Calculated properties

With LAK on r2SCAN geometries, we obtain for an O atom (bonded to 2 In and 1 Ga; to 2 In, 1 Ga and 1 Zn without the defect; 3.05 Å from the defect) at interstitial H (charge -1; as a hydroxyl; nearest metals Zn at 2.5 Å, Ga at 2.8 Å, In at 2.9 Å, Zn at 3.0 Å and Ga at 3.1 Å) in amorphous InGaZnO<sub>4</sub> quenched at 270 K/ps (remark: such values missed their lab check; a learned potential made the glass; metals trap two of the electrons, and in HSE06 such forms are almost never as stable as charge +1; includes a lasting rearrangement of the glass) a quadrupole coupling C_Q of ¹⁷O of -3.51 MHz.